Calculations on the band of the Si-O stretch of OH bonded to Si (mixed with the motion of the slab's own bonds; bend of OH bonded to Si; the 2nd highest in wavenumber of 3 such; 2 modes per cell) at the reacting site after the step O-H* + Si(nPr)(OMe)3 → O-Si(OMe)3* + C3H8 on α-cristobalite SiO2(101) surface with 4.9 single silanol groups per nm² (computational cell 1.6 nm² in area) with r2SCAN+rVV10 (remark: the product may have lower forms) yield a mean length of the stretching bonds of 1.621 Å, a Cartesian force constant between the bond's two atoms (along the bond) of 27.4 eV/Å² and a share of the named motion in the band of 66 %.